Simulation summary

* tetragonal SrBe$_2$N$_2$ (space group #140), in the BaBe$_2$N$_2$ lattice: r2SCAN mean nearest-neighbour distance 1.897 Å, mean distance between the strontium site and the 16 closest atoms 3.018 Å
* monoclinic NiCu$_2$Ag$_2$ (space group #8): mBEEF V/N 13.5 A^3/atom